{"formula": "wurtzite zinc oxide", "sg": "P6₃mc, no. 186", "case": "sulfur at the oxygen position, total spin moment of 0 μB in the +2 charge state and 1 μB in the +1 charge state", "xc": "DFT-HSE06", "remark": "one charge is never the lowest (negative U); from an extrapolated curve; such values missed their lab check", "reorganisation energy λ for q = +2, starting at the q = +1 equilibrium geometry [eV]": 2.41, "reorganisation energy λ for q = +1, starting at the q = +2 equilibrium geometry [eV]": 2.85}
{"formula": "InAl3As4", "sg": "P-43m", "case": "Cr on In's site, an ordered alloy", "xc": "DFT-r2SCAN", "unpaired-spin count for q = +1": 2, "unpaired-spin count for q = 0": 3, "unpaired-spin count for q = -1": 4, "unpaired-spin count for q = -2": 5, "local magnetic moment on the Cr atom in charge state +1, within its PAW sphere [Bohr magnetons]": 2.62, "local magnetic moment on the Cr atom in charge state 0, within its PAW sphere [Bohr magnetons]": 2.95}
{"formula": "wurtzite aluminum nitride", "sg": "P6₃mc, no. 186", "case": "complex formed by a vacancy on the aluminum sublattice and sulfur at the nitrogen position, charge -1, spin 1/2, about C1 symmetry, nucleus: Al with 4 N at 1.87 to 1.89 Å, 1.89 Å from the atom with the most spin", "xc": "DFT-HSE06", "²⁷Al quadrupolar coupling constant [MHz]": 4.56, "quadrupole asymmetry parameter": 0.72, "N↑ − N↓ in the atom's Voronoi cell [electrons]": 0.003, "PAW-sphere s spin population of the atom [electrons]": -0.003, "l = 1 component of the spin population in the atom's PAW sphere [electrons]": -0.004, "d contribution to the site's PAW-sphere spin magnetisation [electrons]": 0.004}
{"formula": "amorphous phase of In-Ga-Zn-O with 2:3:1 cation stoichiometry", "case": "In atom (bonded to 5 O; 3.73 Å from the defect) at an O vacancy holding one H (charge +1; as H on metal; the missing O was bonded to 2 In, 1 Ga and 1 Zn; nearest metals Ga at 2.1 Å, In at 2.2 Å, Zn at 2.3 Å, In at 2.9 Å and Ga at 3.5 Å)", "xc": "LAK on r²SCAN geometries", "remark": "such values missed their lab check, which had only other elements; a learned potential made the glass", "C_Q (e²qQ/h) of ¹¹⁵In [MHz]": -227}
{"formula": "amorphous phase of In-Ga-Zn-O with 1:4:1 cation stoichiometry", "case": "O atom (bonded to 1 In and 3 Ga; to 1 In and 2 Ga without the defect; 2.36 Å from the defect) at an O vacancy (charge +2; the missing O was bonded to 3 In and 1 Ga; nearest metals In at 2.4 Å, In at 2.5 Å, In at 2.5 Å, Ga at 2.5 Å and Ga at 3.2 Å)", "xc": "DFT-r2SCAN", "remark": "not checked against measurements; a learned potential made the glass; includes a lasting rearrangement of the glass; without the cell's charged background, about 0.2 eV higher per unit of positive charge; with the core hole its sign may differ", "initial-state O 1s core-level shift (CLS) from the mean O binding energy in the defect-free film [eV]": 0.17, "initial-state O 1s core-level shift (CLS) from the same atom's binding energy in the pristine structure [eV]": 0.46}
{"formula": "monoclinic hafnium oxide", "sg": "P2₁/c, no. 14", "case": "complex formed by a vacancy on the oxygen sublattice and scandium at the hafnium position, charge 0, spin 1/2, on the O site with 3 Hf at a mean 2.08 Å, about C1 symmetry, nucleus: Hf with 6 O at 2.03 to 2.22 Å, with the most spin", "xc": "PBEsol on HSE06 geometries", "N↑ − N↓ in the atom's Voronoi cell [electrons]": 0.272}
{"formula": "hydroxylated hexagonal La₂O₃(0001) (10.0 OH/nm²)", "case": "surface O atom (bonded to H and 2 La, and to Hf of the adsorbate; 0.1 Å below the adsorbate-free surface's top heavy atom) beside the adsorbed product of the step O-Hf(C5H5)(NMe2)2* + H2O → O-Hf(C5H5)(NMe2)(OH)* + HNMe2 (earlier: HfCp(NMe2)3 binds at O-H and loses NMe2 as HNMe2), adsorbed at a surface density of 0.83 × 10¹⁴ per cm²", "xc": "r²SCAN ΔSCF on r²SCAN+rVV10 geometries", "remark": "its lab check passed, but had no case like this; one of several forms of this termination; the surface is metastable, as it has a lower form; the substrate's O line converged slowly; the product may have lower forms", "O 1s CLS in the initial-state approximation, relative to the substrate peak [eV]": 1.58}
{"formula": "HZO (HfZrO₄)", "sg": "Pc, no. 7", "case": "complex formed by tungsten at the hafnium position and fluorine at the oxygen position, polar orthorhombic phase, Hf and Zr in alternate (001) planes, charge -1, spin 1, on the O site with 2 Hf and 1 Zr at a mean 2.11 Å, about C1 symmetry, nucleus: O with 2 Zr at 1.99 to 2.10 Å and 1 W at 2.06 Å, 2.06 Å from the atom with the most spin", "xc": "DD-PBE0 on HSE06 geometries", "isotropic ¹⁷O hyperfine constant A_iso [MHz]": -1.26, "uniaxial hyperfine constant b of the oxygen-17 nucleus (A∥ = a + 2b) [MHz]": -3.20, "N↑ − N↓ in the atom's Voronoi cell [electrons]": 0.094}